{"formula": "a shorted capacitor of wurtzite Al0.86B0.14N (0001) between Mo-ended MoN(0001) electrodes", "case": "8 cation planes thick, ordered alloy with zigzag chains of the rarer cation, NiAs-type MoN strained to fit the film, single domain", "xc": "LDA on r2SCAN+rVV10 geometries", "remark": "not checked against measurements; the electrode is strained by up to 6.4%; an interface reacted", "out-of-plane E-field in the film (negative if depolarizing) [MV/cm]": 1.0}
{"formula": "zero-bias MIM junction of FE Hf0.5Zr0.5O2(001) (Pca2_1) with W(110) on both sides", "case": "8 cation planes thick, ordered alloy, bcc W strained to fit the film, abrupt single-domain model, polarization counted from cubic fluorite, with Sr in place of all the outermost cations and 1 O removed for each outermost cation at its top interface, polarized away from the top interface", "xc": "RPBE on r2SCAN+rVV10 geometries", "remark": "not checked against measurements", "out-of-plane E-field in the film (negative if depolarizing) [MV/cm]": 5.3}
{"formula": "capacitor stack at 0 V (film: wurtzite Al0.67Sc0.33N (0001), both electrodes: Ru (0001))", "case": "8 cation planes thick, ordered alloy with zigzag chains of the rarer cation, hcp Ru strained to fit the film, abrupt single-domain model, with 1/3 N added for each outermost cation at its top interface, polarized away from the top interface", "xc": "TASK on r2SCAN+rVV10 geometries", "remark": "not checked against measurements", "out-of-plane E-field in the film (negative if depolarizing) [MV/cm]": -2.2}
{"formula": "a shorted capacitor of polar (Pca21) Hf0.5Zr0.5O2 (001) between Ti-ended TiN(111) electrodes", "case": "8 cation planes thick, ordered alloy, rock-salt TiN strained to fit the film, abrupt single-domain model, polarization counted from cubic fluorite, with 1/2 O removed and 1/2 F added for each outermost cation at its top interface, polarized toward the top interface", "xc": "r2SCAN+rVV10", "remark": "not checked against measurements", "out-of-plane E-field in the film (negative if depolarizing) [MV/cm]": -0.8}
{"formula": "capacitor stack at 0 V (film: wurtzite ZnO (0001), both electrodes: N-terminated MoN (0001))", "case": "8 cation planes thick, NiAs-type MoN strained to fit the film, abrupt single-domain model", "xc": "RPBE on r2SCAN+rVV10 geometries", "remark": "not checked against measurements; an electrode reconstructed; carriers spilled into the film in r2SCAN+rVV10, so barriers and fields reflect a pinned band edge, not the interface", "out-of-plane E-field in the film (negative if depolarizing) [MV/cm]": -2.7}